* Ge DB with Ge_2O backbonding near the GeO2/Ge(001) interface, 0.9 Å into the Ge from interface 1, total charge +1, reaction: Ge-H → bare Ge + H in a nearby bond: HSE06 (remark: one path at one site in one model; not checked against measurements) energy of the transition state relative to the neutral passivated site alone and a hole at the valence edge of Ge 2.19 eV